According to TM, the (001) surface of orthorhombic BaAu$_2$SiSe$_4$ in #23 (slab thickness = 8.2 Å) has an EA of 3.62 eV. According to DFT (r2SCAN), bromine on the nitrogen site (site 2 of 2) in rhombohedral Al$_8$C$_3$N$_4$ in #166 (x_Br = 25%) has an average distance from the impurity site to the 4 nearest atoms of 2.733 Å and a volumetric strain based on volume per atom of 17.57 %. At the DFT (PBEsol) level, a neutral Ac vacancy in Ac2SH4 in R-3m (49-atom cell) shows a largest on-site spin moment of 0.045 μB. According to DFT (PBEsol), Fe3Ni in R-3m has a DOS within ~0.4 eV of E$_F$ of 1.008 states/eV per atom, an electron spin polarization in an energy window around E$_F$ of -32.80 % and a largest on-site spin moment of 2.499 μB. According to SevenNet-l3i5 (machine-learned potential), monoclinic Fe$_4$B$_3$ in #15 has an atomic volume of 8.6 Å³/atom. According to DFT (r2SCAN), hafnium on the americium site in hexagonal RbAmCO$_5$ in #194 (1-in-6 replacement) (remark: doubtful) has a DOS within ~0.4 eV of E$_F$ of 0.203 states/eV per atom and an electron spin polarization in an energy window around E$_F$ of 97.61 %. At the DFT (PBEsol) level, the (11$\bar{2}$0) surface of trigonal CaMn$_2$Sb$_2$ in #164 (slab thickness = 4.2 Å) (remark: not the ground state) shows a DOS within ~0.2 eV of E$_F$ of 0.770 states/eV per atom, an electron spin polarization in an energy window around E$_F$ of -23.07 % and a largest on-site spin moment of 3.444 μB. According to HISS, ruthenium on the tungsten site in scheelite-type BaWO$_4$ (1-in-8 replacement) has a calculated widest band gap in the vicinity of the Fermi level of 3.457 eV, a calculated highest occupied to lowest unoccupied eigenvalue gap of 3.457 eV, a total spin moment m$_s$ of the cell of 2 μB and a largest on-site spin moment of 1.003 μB. At the DFT (r2SCAN) level, zinc on the platinum site (site 2 of 3) in monoclinic Pt$_5$Al in #12 (1-in-30 replacement) shows a substitution energy of -0.91 eV. At the r2SCAN+rVV10 level, monoclinic Mn$_4$Fe$_3$Ni$_5$ in #8 (remark: not the ground state) shows a DOS within ~0.4 eV of E$_F$ of 0.635 states/eV per atom, an electron spin polarization in an energy window around E$_F$ of -52.58 % and a largest on-site spin moment of 3.704 μB. According to r2SCAN+D3(BJ)-ATM, tetragonal Ga$_2$SiS in #122 has a calculated energy band gap of 1.70 eV. At the hybrid DFT (HSE06) level, orthorhombic TiNiP in #62 (remark: doubtful: it includes the strain energy of another functional's geometry) shows a formation energy per atom of -1.18 eV atom⁻¹.